DFT results

formula, case, method, remark, result
"bare Ge(100), with buckled dimers (p(2×2))", "reaction Ge2H6 → GeH3* + GeH3*, 1.28 nm² cell", optB88-vdW//r2SCAN+rVV10, r2SCAN+rVV10 missed its lab check on barriers; a lower path may exist, energy barrier with respect to the adsorbed state 0.92 eV; transition-state energy relative to the separated reactants 0.32 eV
Ti(OiPr)4 adsorbed on bare monoclinic ZrO2(-111), "coverage 0.56 per nm², reacted: split into TiC9H21O3 (on O and Zr) and C3H7O (on Zr), 1 Ti-O bond opened", RPBE-D3//r2SCAN+rVV10, not checked against measurements; other products may be lower, energy change on reactive adsorption of the gas-phase molecule (negative if exothermic) -2.91 eV